First-principles data

An In atom (bonded to 5 O; 2.74 Å from the defect) at interstitial H (charge +1; as a hydroxyl; nearest metals Zn at 2.5 Å, In at 2.7 Å, Ga at 3.2 Å, Ga at 3.4 Å and Zn at 3.5 Å) in InGaZnO<sub>4</sub> in a low-density amorphous state at 5.24 g/cm³ was studied in LAK on r²SCAN geometries (remark: such values missed their lab check, which had only other elements; a learned potential made the glass), where its quadrupole coupling constant C_Q of ¹¹⁵In equals 291 MHz.